Simulation summary

Formula	Space group	Theory	Remark	Highest optical phonon frequency at Γ [cm⁻¹]
CsTaO3	Pm-3m	DFT (r2SCAN)	without LO-TO splitting	431